{"compound": "monoclinic HfO2", "space_group": "P21/c", "system": "Lu on Hf's site next to a vacancy of O, on the O site with 3 Hf neighbours at a mean 2.08 Å, net spin 0 μB at charge -1 and 1 μB at charge -2", "method": "DD-r²SCAN", "remark": "the pair isn't bound at some charges; such values missed their lab check", "vertical electron photoionization energy of the defect in charge state -2 [eV]": 1.35}
{"compound": "an extra Y atom in amorphous Ni50Ta50", "system": "relaxed from the largest voids, mean over sites", "method": "r2SCAN meta-GGA", "remark": "not checked against measurements; a learned potential made the glass", "insertion energy relative to bulk Y [eV]": 1.73}
{"compound": "HfN", "space_group": "Fm-3m", "system": "vacancy-assisted bismuth migration, substituting for Hf, as a complex with a vacant Hf site", "method": "optB86b-vdW on r²SCAN geometries", "remark": "the same calculation in r2SCAN missed its lab check", "extrinsic diffusion activation energy (fixed vacancy concentration) [eV]": 4.32}
{"compound": "Mg at the (11-22)[1-100] symmetric tilt grain boundary in hcp Ru", "system": "on Ru sites, solute coverage 4.23 atoms/nm²", "method": "PBEsol + Landauer transport", "remark": "the same calculation in r2SCAN missed its lab check on pure metals' clean boundaries; may not be converged", "additional specific resistance due to the solute [fΩ m²]": 0.255, "RA [fΩ m²]": 0.648, "mean reflection coefficient for electrons [%]": 52.0, "ballistic Landauer conductance per unit area [×10¹⁵ S/m²]": 0.8024}
{"compound": "alpha-Al2O3", "space_group": "R-3c", "system": "Au on Al's site, net spin 1 μB at charge +1 and 2 μB at charge 0", "method": "HISS + one-dimensional multiphonon theory with HSE06 coupling", "remark": "from an extrapolated curve; other routes probably dominate; depends on where the coupling is taken; such values missed their lab check badly, and real capture can be far faster", "hole capture cross-section σp at room temperature via direct multiphonon emission, defect charge q = 0 before capture [cm²]": 4.4e-22}
{"compound": "bare bixbyite In2O3(111) surface", "system": "ligand transfer O* + COF2 → O-COF* + F*, which hands F to a top In atom (originally bonded to 5 O), 1.78 nm² surface cell", "method": "r²SCAN+rVV10", "remark": "the saddle covers only a later part of the step", "TS Bader partial charge on the reacting In atom [e]": 1.99, "TS Bader partial charge on the reacting O atom [e]": -1.28, "TS Bader partial charge on the reacting C atom [e]": 2.40, "TS Bader partial charge on the reacting F atom [e]": -0.68}
{"compound": "clean Mo(110)", "system": "band of the antisymmetric deformation of CH3 bonded to O (2 modes per cell) at the reacting site before the step OMe* → O* + CH3* (earlier: OMe is adsorbed alone), cell area 1.1 nm²", "method": "r²SCAN+rVV10", "remark": "not checked against measurements", "IR intensity per cell with the field normal to the surface [km/mol]": 0.1}
{"compound": "ordered In0.5Al0.5P", "space_group": "P-4m2", "system": "tantalum substituting for indium", "method": "G₀W₀@r²SCAN + r²SCAN relaxation energies", "remark": "spin-orbit coupling matters here, and is left out; less sure for a partly filled d or f shell; not converged with the cell's size; not checked against measurements", "transition level ε(+1/+2) measured from the VBM [eV]": 0.68}
{"compound": "wurtzite AlN", "space_group": "P63mc", "system": "ruthenium substituting for aluminum, defect conc. 1E20/cm3, q = -2, 3 unpaired e⁻, directional avg., excl. free-carrier scattering", "method": "PBEsol (partly with r²SCAN force constants) + T-matrix and Boltzmann transport", "remark": "the same calculation in r2SCAN missed its lab check on dopants that give free carriers; the defect's scattering is probably a little low; leaves out scattering by the defect's spin or reorientation", "κ_lat at room temperature with the defect modeled as a pure force-constant perturbation [W/(m K)]": 134}
{"compound": "pristine (010) facet of β-phase Ga2O3", "system": "F atom (bonded to Mo; F-Mo 1.81 Å; one of 2 alike) of intact adsorbed MoF6, adsorption density 0.73 nm⁻²", "method": "r²SCAN on r²SCAN+rVV10 geometries", "remark": "the surface is metastable, as it has a lower form; partly dissociated, with a bond stretched by over 18%; at best metastable, as a reacted form is lower; a bond of the surface opens", "ground-state q_Bader(F) [e]": -0.51}
{"compound": "bare (010) surface of NiSi (space group Pnma, b < a and b < c)", "system": "Si atom (bonded to 4 O) of intact adsorbed Si(OEt)4, adsorption density 0.44 nm⁻²", "method": "PBEsol ΔSCF on r²SCAN+rVV10 geometries", "remark": "its lab check passed, but had no case like this; the thin slab distorts; the surface is metastable, as it has a lower form", "Si 2p3/2 binding energy (referenced to the Fermi level, calibrated to one measured line) [eV]": 103.61, "Si 2p3/2 chemical shift referenced to the substrate's own Si 2p3/2 line [eV]": 3.85}
{"compound": "amorphous Na2Si2O5", "system": "one triplet O2 molecule, at one cell's bottleneck, in a ring of 3 Na, 3 Si and 6 O atoms, centred 1.8 Å from the nearest atom of the undisturbed glass, closest contact O to Na 2.35 Å, at the transition state", "method": "r²SCAN+rVV10", "remark": "a learned potential made the glass; bonds of the glass change; the search can miss sites where the gas takes an electron or reacts; one of the path's saddles is unconfirmed, so the barrier may be too low", "atoms-in-molecules (AIM) net molecular charge [e]": -0.12, "retained fraction of the free molecule's spin moment, m/m_free": 0.95, "bond distance within the molecule [Å]": 1.231, "maximum displacement magnitude among the glass matrix atoms [Å]": 0.74, "distortion energy of the glass matrix [eV]": 0.54}